DFT-HSE06 gives Sr4RuO6 (R-3c) a calculated minimum direct band gap of 1.94 eV.